Calculated properties

We ran ωB97X-D3(BJ) on gaseous GeH(OMe)3⁺ (doublet, cation of: trimethoxygermane) and found that its largest O-Ge-O angle is 112 degrees. When gaseous GeF(OH)3⁺ (doublet, cation of: fluorotrihydroxygermane) is calculated with ωB97X-D3(BJ), the largest O-Ge-O angle is 116 degrees.